Simulation summary

When the band of the antisymmetric N-C stretch of CH3 bonded to N (mixed with the rock of CH3 bonded to N; the lower in wavenumber of 2 such; one mode per cell) at the reacting site before the step SiMe3* → SiMe2* + Me* (earlier: SiMe3(NMe2) dissociates at its bond to NMe2) on bare Al(111) (1.1 nm² cell) is calculated with rev-vdW-DF2, the average bond length for the stretching mode is 1.478 Å.
We ran r2SCAN with a full core hole on the mean spectrum of 8 random O atoms in non-crystalline In-Zn oxide of metal composition In:Zn = 2:1 (defect-free, melt-quenched sample 8, broadened by 1 eV, energy scale aligned to the experimental peak of ZnO) (remark: not checked against measurements; a learned potential made the glass) and found that its O K-edge absorption cross section at the 1st of 2 peaks is 0.84 Mb and its maximum cross-section σ<sub>max</sub> of O K-edge absorption peak 2 of 2 is 0.77 Mb.
We ran hybrid DFT (HSE06) on a manganese-on-lanthanum substitution in hexagonal lanthanum oxide (P-3m1) (q = +2, S = 1, approx. C3v) and found that its total spin population on the La atoms is 0.01 electrons, its total spin population on the Mn atoms is 1.85 electrons and its total spin population on the O atoms is 0.14 electrons.
We ran HSE06 at r2SCAN's lattice on an aluminum-on-indium substitution in bixbyite indium oxide (charge 0, S6 symmetry, local vibrational mode: the only one, in a phonon gap) (remark: its lab check passed, but had no case like this) and found that its harmonic wavenumber is 275 cm^-1.